Calculated properties

## CrMnTe₂ (Pmma), started as Pmc21
DFT-PBEsol results
formation energy from the elements: 0.02 eV atom⁻¹

## YNi₅ (P6/mmm)
SevenNet-l3i5 (machine-learned potential) results
formation energy from the elements: -0.34 eV atom⁻¹
experiment: formation enthalpy = -204 kJ/mol, or -0.353 eV/atom (298 K, aluminium solution calorimetry)

## Ge₄Se₃S (Cmc2₁)
PET-MAD-S 1.6 (machine-learned potential) results
remark: doubtful: it includes the strain energy of another functional's geometry
formation energy from the elements: -0.19 eV atom⁻¹

## YGe₂NbO₈ (I-4)
MACE-MPA-0 (machine-learned potential) results
formation energy from the elements: -2.45 eV atom⁻¹

## HfTi₂Cr₂N₅ (R3m)
DFT-PBEsol results
remark: doubtful: it includes the strain energy of another functional's geometry
formation energy from the elements: -1.58 eV atom⁻¹

## Cu₂AsBr (P3m1)
optB88-vdW results
remark: doubtful: it includes the strain energy of another functional's geometry
formation energy from the elements: -0.08 eV atom⁻¹

## B₂NP (P-6m2)
DFT (LDA) results
formation energy from the elements: 0.11 eV atom⁻¹

## BaAl2HfO6 (I-42m)
SevenNet-l3i5 (machine-learned potential) results
formation energy from the elements: -2.88 eV atom⁻¹

## CdGeSe₂ (P-6m2)
MACE-MPA-0 (machine-learned potential) results
remark: doubtful: it includes the strain energy of another functional's geometry
formation energy from the elements: -0.22 eV atom⁻¹

## SnGeSiO₆ (Cc)
DFT-PBE results
formation energy from the elements: -1.97 eV atom⁻¹

## K3Cd2Cl7 (I4/mmm)
DFT (LDA) results
remark: doubtful: it includes the strain energy of another functional's geometry
formation energy from the elements: -1.63 eV atom⁻¹

## K₄Pd₃CoF₁₂ (P-1)
PBE+U results
formation energy from the elements: -2.25 eV atom⁻¹

## Si₃C₂ (Imm2)
SevenNet-0 (machine-learned potential) results
remark: doubtful: it includes the strain energy of another functional's geometry
formation energy from the elements: 0.44 eV atom⁻¹

## SnGe₃S₄ (Pm)
LAK results
remark: doubtful: it includes the strain energy of another functional's geometry
formation energy from the elements: -0.29 eV atom⁻¹

## GeO₂ (P6₃/mmc)
DFT-r2SCAN results
formation energy from the elements: -1.65 eV atom⁻¹
experiment: GeO2 (phase not stated): formation enthalpy = -2.004 eV/atom (298 K)

## Hf₂Zr₄CB₅ (P3m1)
DFT-PBEsol results
formation energy from the elements: -0.50 eV atom⁻¹

## Li₂MnS₂O₈ (P2₁/c)
PBE+U results
formation energy from the elements: -2.20 eV atom⁻¹

## Sr2HfZrO6 (Pmma)
MACE-MPA-0 (machine-learned potential) results
formation energy from the elements: -3.48 eV atom⁻¹

## K₂CuBiF₆ (P4/mmm)
DFT-PBE results
formation energy from the elements: -2.29 eV atom⁻¹

## CsPbIF₂ (P4/mmm)
DFT-PBE results
formation energy from the elements: -1.93 eV atom⁻¹

## WCoSi (Amm2)
DFT-PBE results
formation energy from the elements: -0.30 eV atom⁻¹

## 2H-SiC (P63mc), started as wurtzite
DFT (LDA) results
remark: doubtful: it includes the strain energy of another functional's geometry
formation energy from the elements: -0.29 eV atom⁻¹
experiment: SiC (phase not stated): formation enthalpy = -65.3 kJ/mol (298 K, marked uncertain)

## CuIn (R-3m)
DFT-PBEsol results
formation energy from the elements: 0.15 eV atom⁻¹

## MgLa₄HgSe₈ (I-4)
PBE+D3(BJ) results
formation energy from the elements: -1.69 eV atom⁻¹